[DFT (r2SCAN)] low-density non-crystalline InGaZnO4 (mass density 5.24 g/cm³), O atom (bonded to 2 In and 2 Zn; 3.72 Å from the defect) at interstitial H (charge -1; as a hydroxyl; nearest metals Ga at 2.5 Å, Zn at 2.5 Å, In at 2.7 Å, Zn at 3.0 Å and In at 3.1 Å) (remark: not checked against measurements; a learned potential made the glass; it may ionize in a larger cell; metals trap two of the electrons, and in HSE06 such forms are almost never as stable as charge +1; includes a lasting rearrangement of the glass; without the cell's charged background, about 0.2 eV higher per unit of positive charge; with the core hole its sign may differ): initial-state O 1s binding-energy shift (relative to its element's mean in the defect-free film) = -0.68 eV, initial-state O 1s binding-energy shift (relative to the same atom without the defect) = -0.23 eV
[DFT (r2SCAN)] non-crystalline In-Ga oxide of metal composition In:Ga = 2:1, O atom (bonded to 3 In; 2.85 Å from the defect) at an O vacancy (charge 0; the missing O was bonded to 1 In and 2 Ga; nearest metals Ga at 2.0 Å, In at 2.1 Å, Ga at 2.3 Å, In at 2.4 Å and In at 3.2 Å) (remark: not checked against measurements; a learned potential made the glass; with the core hole its sign may differ): initial-state O 1s binding-energy shift (relative to its element's mean in the defect-free film) = -0.25 eV, initial-state O 1s binding-energy shift (relative to the same atom without the defect) = 0.16 eV